- CaGaRh2Si in I4mm, aluminum at the gallium position (Al_Ga), 1/5 substitution: BEEF-vdW density of states within about 0.4 eV of the Fermi level 0.416 states/eV per atom
- (10-10)-oriented Ag3Cu surface in R-3m, 8.1 Å thick film: PET-OMat-S (machine-learned potential) surface energy 0.84 J/m2
- AlFe6Ga in P4/mmm: BLYP density of states within about 0.4 eV of the Fermi level 0.630 states/eV per atom, spin polarisation near the Fermi level -35.16 %, largest spin moment on one atom 2.339 μB
- Co4CuFePd3Pt3 in Pm: r²SCAN density of states within about 0.4 eV of the Fermi level 0.713 states/eV per atom, spin polarisation near the Fermi level -59.49 %, largest spin moment on one atom 3.364 μB, energy of mixing from FeCo4Pt6Cu and FeCo4Pd6Cu in the Pmm2 structure -10.33 meV/atom
- HfZr2S6, sheet: HSE ionization energy 7.10 eV
- (100)-oriented AgSnTe3Y surface in P21/m, 8.5 Å thick film: DFT-LDA electron affinity 3.98 eV
- BeMgSe2 in Cm: GGA-PBEsol lowest optical phonon at the zone centre (negative if imaginary) 55.26 cm⁻¹
- BaBiF2Sr in I4mm: SevenNet-0 (machine-learned potential) bulk modulus 34 GPa